First-principles data

Calculations on cubic CuGePdRu in F4̄3m with r2SCAN meta-GGA yield a states at the Fermi level per eV per atom of its element (Ru 4d) of 1.00, a states at the Fermi level per eV per atom of its element (Pd 4d) of 0.24, a states at the Fermi level per eV per atom of its element (Cu 3d) of 0.17, a states at the Fermi level per eV per atom of its element (Ge 4s) of 0.016 and a states at the Fermi level per eV per atom of its element (Ge 4p) of 0.11.